Simulation summary

Compound & Space group & Case & Functional & Result \\
\hline
TaFeRhZn & F-43m & (110) facet, 6.4 Å film & PBEsol+DMFT & largest screened d-shell local moment in the paramagnetic phase 1.313 μB; maximum equal-time d-shell moment 2.124 μB; mass enhancement m*/m 1.963 \\
Ni$_{6}$In$_{2}$N & Fm-3m & (111) facet, 8.7 Å film & PBEsol+DMFT & largest screened d-shell local moment in the paramagnetic phase 0.120 μB; maximum equal-time d-shell moment 1.046 μB; mass enhancement m*/m 1.592 \\
GdFe$_{2}$B$_{2}$ & I4/mmm & (101) facet, 13.4 Å film & PBEsol+DMFT & largest screened d-shell local moment in the paramagnetic phase 1.106 μB; maximum equal-time d-shell moment 1.957 μB; mass enhancement m*/m 2.090 \\
2H-CuAlO2 & P63/mmc & Mn substituting for Al, 1 in 8 & PBEsol+DMFT & largest screened d-shell local moment in the paramagnetic phase 3.888 μB; maximum equal-time d-shell moment 3.962 μB \\
Ti$_{2}$WMn$_{3}$ & P4/mmm & neutral missing Mn atom (VMn) (8-fold site), 24-atom cell & PBEsol+DMFT & largest screened d-shell local moment in the paramagnetic phase 1.004 μB; maximum equal-time d-shell moment 2.186 μB \\
ScRhPtZn & F-43m & - & PBEsol+DMFT & largest screened d-shell local moment in the paramagnetic phase 0.056 μB; maximum equal-time d-shell moment 1.121 μB; mass enhancement m*/m 1.057 \\
K$_{2}$MnI$_{5}$Cl & I4mm & - & PBEsol+DMFT & largest screened d-shell local moment in the paramagnetic phase 3.722 μB; maximum equal-time d-shell moment 3.893 μB \\
MoRu4Ni3 & Pmm2 & - & PBEsol+DMFT & largest screened d-shell local moment in the paramagnetic phase 0.205 μB; maximum equal-time d-shell moment 1.757 μB \\
full-Heusler HfNi2Sn & Fm-3m & Nb substituting for Hf, 1 in 8 & PBEsol+DMFT & largest screened d-shell local moment in the paramagnetic phase 0.125 μB; maximum equal-time d-shell moment 1.715 μB \\
La$_{2}$IrRh$_{2}$Hg & C2/m & - & PBEsol+DMFT & largest screened d-shell local moment in the paramagnetic phase 0.058 μB; maximum equal-time d-shell moment 1.203 μB \\
MnAsS$_{4}$ & C2/m & two-dimensional structure, 1 layer & PBEsol+DMFT & largest screened d-shell local moment in the paramagnetic phase 2.420 μB; maximum equal-time d-shell moment 2.810 μB \\
MoWNi$_{8}$ & P2/m & - & PBEsol+DMFT & largest screened d-shell local moment in the paramagnetic phase 0.342 μB; maximum equal-time d-shell moment 1.738 μB; mass enhancement m*/m 2.083 \\
Ti$_{2}$In$_{5}$ & P4/mbm & Hg dopant on an In site (HgIn) (site 1 of 2), 1 in 20 & PBEsol+DMFT & largest screened d-shell local moment in the paramagnetic phase 0.459 μB; maximum equal-time d-shell moment 1.721 μB \\
SrFeB & P4/nmm & (100) surface, 9.2 Å film & PBEsol+DMFT & largest screened d-shell local moment in the paramagnetic phase 0.548 μB; maximum equal-time d-shell moment 1.768 μB; mass enhancement m*/m 1.471 \\
1T-NbTe$_{2}$ & - & - & PBEsol+DMFT & largest screened d-shell local moment in the paramagnetic phase 0.197 μB; maximum equal-time d-shell moment 1.773 μB; mass enhancement m*/m 1.143 \\
Co2Pt2Ni3 & R3m & (11-20) surface, 3.9 Å film & PBEsol+DMFT & largest screened d-shell local moment in the paramagnetic phase 1.789 μB; maximum equal-time d-shell moment 1.964 μB; mass enhancement m*/m 4.328 \\